Computed values

Tl3AsSe4 [Pnma] by DFT (r2SCAN) => calculated density 6.69 g cm⁻³, decomposition energy ΔEd (compound minus competing phases) -13 meV/atom, cohesive energy Ec 2.76 eV/atom
Mn2Pt5Ga intermetallic [Cmmm] by DFT (r2SCAN) => calculated density 16.10 g cm⁻³, decomposition energy ΔEd (compound minus competing phases) -31 meV/atom, cohesive energy Ec 5.36 eV/atom, density of states at the Fermi level 0.28 per eV per atom
NaNi4(CO3)3(OH)3·3H2O [P63] by r²SCAN+U => calculated density 3.20 g cm⁻³, decomposition energy ΔEd (compound minus competing phases) 1 meV/atom; vs experimental value: density 3.18 g/cm³ (kambaldaite, measured specific gravity)
BaPtSb (barium platinum antimonide) [P-6m2] by DFT (r2SCAN) => calculated density 8.42 g cm⁻³, decomposition energy ΔEd (compound minus competing phases) -65 meV/atom, cohesive energy Ec 4.50 eV/atom, density of states at the Fermi level 0.60 per eV per atom
In2SeTe2 [Cc] by r²SCAN+rVV10 => calculated density 5.52 g cm⁻³, decomposition energy ΔEd (compound minus competing phases) 11 meV/atom, cohesive energy Ec 3.09 eV/atom
Ti4TaAl3 intermetallic [P4/mmm] by DFT (r2SCAN) => calculated density 5.73 g cm⁻³, decomposition energy ΔEd (compound minus competing phases) 34 meV/atom, cohesive energy Ec 5.02 eV/atom, density of states at the Fermi level 0.67 per eV per atom
MgC2O4 [P21/c] by DFT (r2SCAN) => calculated density 2.64 g cm⁻³, decomposition energy ΔEd (compound minus competing phases) 95 meV/atom, cohesive energy Ec 5.82 eV/atom
IrSSb [Pca2_1] by rev-vdW-DF2 => calculated density 10.21 g cm⁻³, decomposition energy ΔEd (compound minus competing phases) -95 meV/atom; vs experimental value: IrSSb (pyrite type, P213): density 10.45 g/cm³ (298 K, ordered, X-ray density)
Cu2Se3Si [Cc] by r²SCAN+rVV10 => calculated density 5.32 g cm⁻³, decomposition energy ΔEd (compound minus competing phases) 17 meV/atom, cohesive energy Ec 3.88 eV/atom; vs experimental value: density 5.237 g/cm³ (β, monoclinic, X-ray density)
skippenite (Bi2Se2Te) [R-3m] by r²SCAN+rVV10 => calculated density 7.55 g cm⁻³, decomposition energy ΔEd (compound minus competing phases) 41 meV/atom, cohesive energy Ec 2.95 eV/atom; vs experimental value: density 7.94 g/cm³ (tetradymite structure, from X-ray cell)
MnHfI6 [P-31c] by r²SCAN+rVV10 => calculated density 5.54 g cm⁻³, decomposition energy ΔEd (compound minus competing phases) -10 meV/atom, cohesive energy Ec 3.31 eV/atom
Tm4Pd3Ge (thulium palladium germanide) [Pmm2] by DFT (r2SCAN) => calculated density 10.34 g cm⁻³, decomposition energy ΔEd (compound minus competing phases) 24 meV/atom, density of states at the Fermi level 0.62 per eV per atom
ordered HgSnSb1.5P0.5 [C2] by r²SCAN+rVV10 => calculated density 6.77 g cm⁻³, decomposition energy ΔEd (compound minus competing phases) 62 meV/atom, cohesive energy Ec 2.50 eV/atom, density of states at the Fermi level 0.01 per eV per atom
GeAs2Te4 [R-3m] by r²SCAN+D4 => calculated density 6.29 g cm⁻³, decomposition energy ΔEd (compound minus competing phases) 32 meV/atom; vs experimental value: density 6.26 g/cm³ (trigonal, X-ray density)
LiCuIn2Te4 (lithium copper indium telluride) [I-4] by DFT (r2SCAN) => calculated density 5.31 g cm⁻³, decomposition energy ΔEd (compound minus competing phases) 6 meV/atom, cohesive energy Ec 2.99 eV/atom
CaZnAl3 [I4mm] by DFT (r2SCAN) => calculated density 3.14 g cm⁻³, decomposition energy ΔEd (compound minus competing phases) -23 meV/atom, cohesive energy Ec 3.18 eV/atom, density of states at the Fermi level 0.21 per eV per atom
ScTa2O6 [P321] by DFT (r2SCAN) => calculated density 8.05 g cm⁻³, decomposition energy ΔEd (compound minus competing phases) 101 meV/atom, cohesive energy Ec 7.29 eV/atom, density of states at the Fermi level 0.33 per eV per atom
MgZr6O12 (magnesium zirconium oxide) [R-3] by r²SCAN+rVV10 => calculated density 5.72 g cm⁻³, decomposition energy ΔEd (compound minus competing phases) 67 meV/atom, cohesive energy Ec 7.35 eV/atom, density of states at the Fermi level 0.20 per eV per atom
GeInTe3 [R-3] by DFT (r2SCAN) => calculated density 5.66 g cm⁻³, decomposition energy ΔEd (compound minus competing phases) -23 meV/atom, cohesive energy Ec 2.90 eV/atom
Ti2SnN (titanium tin nitride) [P6_3/mmc] by DFT (r2SCAN) => calculated density 6.55 g cm⁻³, decomposition energy ΔEd (compound minus competing phases) 9 meV/atom, cohesive energy Ec 5.51 eV/atom, density of states at the Fermi level 0.72 per eV per atom
Ta2NbC2 (tantalum niobium carbide) [C2/c] by DFT (r2SCAN) => calculated density 12.27 g cm⁻³, decomposition energy ΔEd (compound minus competing phases) 52 meV/atom, cohesive energy Ec 8.17 eV/atom, density of states at the Fermi level 0.33 per eV per atom
Fe3NiP4 [Pm] by DFT (r2SCAN) => calculated density 6.29 g cm⁻³, decomposition energy ΔEd (compound minus competing phases) 32 meV/atom, cohesive energy Ec 4.45 eV/atom, density of states at the Fermi level 0.26 per eV per atom
BiMn2O5 (bismuth manganese oxide) [Pbam] by DFT (r2SCAN) => calculated density 7.17 g cm⁻³, decomposition energy ΔEd (compound minus competing phases) -62 meV/atom, cohesive energy Ec 4.74 eV/atom; vs experimental value: density 7.133 g/cm³ (pycnometry)
SrCa3Ni intermetallic [Pnma] by DFT (r2SCAN) => calculated density 2.37 g cm⁻³, decomposition energy ΔEd (compound minus competing phases) 67 meV/atom, cohesive energy Ec 2.53 eV/atom, density of states at the Fermi level 0.52 per eV per atom
Zr3B4 (zirconium boride) [Immm] by DFT (r2SCAN) => calculated density 6.20 g cm⁻³, decomposition energy ΔEd (compound minus competing phases) 38 meV/atom, cohesive energy Ec 6.85 eV/atom, density of states at the Fermi level 0.41 per eV per atom
KLaO2 (potassium lanthanum oxide) [R-3m] by r²SCAN+rVV10 => calculated density 4.76 g cm⁻³, decomposition energy ΔEd (compound minus competing phases) -115 meV/atom, cohesive energy Ec 5.61 eV/atom; vs experimental value: density 4.68 g/cm³ (α-NaFeO2 type, powder, directly measured, not X-ray density)
LaBiSb [P4/nmm] by r²SCAN+rVV10 => calculated density 8.24 g cm⁻³, decomposition energy ΔEd (compound minus competing phases) 117 meV/atom, cohesive energy Ec 4.09 eV/atom, density of states at the Fermi level 0.69 per eV per atom
K3V3O8 (potassium vanadium oxide) [P-3m1] by DFT (r2SCAN) => calculated density 3.27 g cm⁻³, decomposition energy ΔEd (compound minus competing phases) -16 meV/atom, cohesive energy Ec 5.35 eV/atom
ClO3SmTi [C2/m] by hybrid DFT (HSE06) => calculated density 5.02 g cm⁻³, decomposition energy ΔEd (compound minus competing phases) -15 meV/atom
InSbSeZn [R3m] by r²SCAN+rVV10 => calculated density 5.47 g cm⁻³, decomposition energy ΔEd (compound minus competing phases) 137 meV/atom, cohesive energy Ec 2.82 eV/atom, density of states at the Fermi level 0.01 per eV per atom
Gd2TiO5 [Pnma] by r²SCAN+U => calculated density 6.59 g cm⁻³, decomposition energy ΔEd (compound minus competing phases) -25 meV/atom
Mn2Fe3Ge (manganese iron germanide) [P6_3/mmc] by DFT (r2SCAN) => calculated density 7.32 g cm⁻³, decomposition energy ΔEd (compound minus competing phases) 77 meV/atom, cohesive energy Ec 4.08 eV/atom, density of states at the Fermi level 0.51 per eV per atom